Calculated properties

## Al6GaP4As3 in R3m, +1.6% biaxial strain in the (0001) plane
GGA-PBEsol results
harmonic mean of the directional hole effective masses: 0.283 m₀
E$_{strain}$: 5.768 meV/atom
mean biaxial stress (tension positive): 2.672 GPa

## WPt$_4$ in I4/m, #87, +1.2% equibiaxial strain in (110)
GGA-PBEsol results
near-Fermi-level density of states (DOS, window half-width ≈ 0.2 eV): 0.866 states/eV per atom
E$_{strain}$: 5.735 meV/atom
mean biaxial stress (tension positive): 5.004 GPa

## NiPt$_3$ in P4/mmm, #123
GGA-PBEsol results
remark: not the ground state
volume: 13.9 Å³ per atom

## VTaCTe$_2$ in P3m1, #156
rVV10 results
remark: without LO-TO splitting
ω$_{max}$(Γ): 524 cm-1

## ScCoC in P4$_2$/mmc, #131, AFM, alternating (001) planes
r²SCAN-L results
remark: doubtful: it includes the strain energy of another functional's geometry
energy relative to the ferromagnetically initialized state: 28.98 meV per Co atom

## TiIrCu$_4$ in F-43m, #216, +1.2% equibiaxial strain in (001)
GGA-PBEsol results
volume: 12.5 Å³ per atom

## ZnInAlTe4 in I-4
GGA-PBEsol results
volume: 31.4 Å³ per atom

## stannous selenide (SnSe) in F-43m, #216
HSE06 hybrid DFT results
remark: doubtful: it includes the strain energy of another functional's geometry
structural energy difference relative to the I4/mmm form: 253.5 meV/atom

## 14H-carborundum
MS-PBEl results
theoretical smallest direct gap: 3.183 eV
experimental value: SiC (3C, F-43m): smallest direct gap 6.0 eV (298 K)

## Cu$_4$In$_2$Sn in R-3m, #166, at a pressure of 12 GPa
GGA-PBEsol results
theoretical bandgap: 0.00 eV

## ScTiCoIn in P4mm, #99
PBEsol+SOC results
near-Fermi-level density of states (DOS, window half-width ≈ 0.2 eV): 1.084 states/eV per atom

## Zr$_2$MnIr$_2$RhAl$_2$ in P-4m2, #115
MACE-MPA-0 (machine-learned potential) results
volume: 15.8 Å³ per atom

## Li$_2$ZnSiS$_4$ in I-4, #82
GGA-PBEsol results
volume: 19.1 Å³ per atom

## InBN$_2$ in R3m, #160
PET-OMAD-S (machine-learned potential) results
E$_f$: 0.04 eV per atom

## Mg6MnO8 in Fm-3m, +1% uniaxial strain along [001]
GGA-PBEsol results
remark: doubtful: the differences between the cells may be largely numerical noise or rounding
element-resolved orbital moment for the most magnetic element: -0.016 μ_B

## TlGaSSe in P3m1, +1.5% uniaxial strain along [1-100]
rev-vdW-DF2 results
E$_{strain}$: 0.861 meV/atom
longitudinal stress in uniaxial tension (+) or compression (−): 0.773 GPa